Within GGA-PBEsol, InI [Cmcm] (+1.6% uniaxial strain along [010]) is found to have a calculated E_g (direct) of 0.967 eV.

Within GGA-PBE, LT-TiPtGe (remark: without LO-TO splitting) is found to have an ω_max(Γ) of 236 cm⁻¹.

Within GGA-PBE, Rb2SnPbI6 [P4/mmm] is found to have a volume of 51.4 Å^3/atom.

Within AM05, Ti2PdZn [P4/mmm] is found to have a near-Fermi-level density of states (DOS, window half-width ≈ 0.2 eV) of 1.034 states/eV per atom and a mean magnitude of the group velocity on the Fermi surface of 2.639 10⁵ m/s.

ordered Hf0.5Zr0.5O2 [P21/m] (+1% uniaxial strain along [100]) was studied in HSE06@PBE, where its calculated bandgap energy equals 6.32 eV.

Within GGA-PBE, SiWO5 [Pm] (+1.5% biaxial strain in the (001) plane, other dimensions held) is found to have a calculated E_g (direct) of 2.525 eV.

WMoN2 [P63/mmc] was studied in MACE-MPA-0 (machine-learned potential), where its volume equals 9.9 Å^3/atom.

Within r²SCAN, BaPbO3 [Pm-3m] (on the lattice of BaMoO3) (remark: doubtful: the gap is so narrow that the bands may be crossed or inverted) is found to have a calculated E_g (direct) of 1.510 eV.

Within GGA-PBE, Na2AuNbO4 [P-6m2] is found to have a density of 5.365 g cm⁻³, a mean nearest-neighbour (NN) spacing of 2.072 Å, a lattice constant a of 3.635 Å, a unit-cell edge length c of 10.82 Å and an avg. NN distance at the Au site (3 neighbors) of 2.098 Å.

Li2RhInO4 [P-3m1] was studied in WC (remark: doubtful), where its harmonic average of the effective mass of holes over crystal directions equals 6.952 m₀.

Within PBE+D3, CdInAlO4 [R3m] (+1% uniaxial strain along [0001]) (remark: doubtful: the differences between the cells may be largely numerical noise or rounding) is found to have a harmonic average of the effective mass of holes over crystal directions of 2.847 m₀.

ordered Ge0.5Si2.5N4 [I-4] (+4.5% biaxial strain in the (100) plane) was studied in GGA-PBEsol, where its calculated E_g (direct) equals 3.181 eV.